| crystal | symmetry | case | method | remark | result | experiment |
|---|---|---|---|---|---|---|
| hexagonal GaNiZr | P6₃/mmc | - | HISS+SOC | - | V/N 16 Å³/atom | - |
| monoclinic ULi₂O₃ | C2/m | - | DFT (PBEsol) | - | lowest zone-center optical phonon frequency (negative if imaginary) -41.95 cm-1 | - |
| monoclinic RhFeCaP₂ | C2 | - | PET-OMat-S (machine-learned potential) | - | transverse wave speed cT in a polycrystalline solid 3.504 km/s; Debye temperature from elastic constants 463.1 K | - |
| monoclinic C₇H₁₃ClN₂O₅ | P2₁/c | shear strain of +3.6% between the [001] and [010] directions | DFT-LDA | - | conduction-band effective mass 3.74 m₀ | - |
| tetragonal In₃BSb₄ | P4/mmm | - | DFT (PBEsol) | - | formation enthalpy 0.4 eV per atom | - |
| hexagonal AlZnY | P6₃/mmc | cell parameters taken from YZnSn | r2SCAN meta-GGA | - | average nearest-neighbor distance 2.800 Å; mean bond length between the Al site and its 3 nearest neighbours 2.571 Å | - |
| monoclinic ordered HgS₀.₇₅Te₀.₁₂₅Se₀.₁₂₅ | Pm | - | DFT (PBEsol) | doubtful: two programs disagree under PBEsol | formation enthalpy -0.2 eV per atom | - |
| MgSiO₃ post-perovskite | - | P = 4.5 GPa | HSE06 hybrid DFT | - | computed Eg^dir 7.362 eV; median optical excitation energy 15.99 eV | MgSiO3 (enstatite, Pbca) at ambient pressure: band gap = 8.8 eV (300 K, normal-incidence specular reflectance) |
| TaS2 | Pa-3 | - | TM | doubtful: it includes the strain energy of another functional's geometry | energy relative to the R3̄m phase 449.2 meV per atom | - |
| InGaPSb | R3m | +1.5% uniaxial strain along [11-20] | SevenNet-l3i5+D3(BJ) (machine-learned potential) | - | V/N 27 Å³/atom | - |
| MgAl2Te4 | I422 | at 4 GPa | DFT (PBEsol) | - | computed band gap 0.0 eV | - |
| triclinic C₆H₅IN₂ | P1̄ | - | rVV10 | doubtful | hole effective mass (harmonic mean over directions) 2.891 m₀ | - |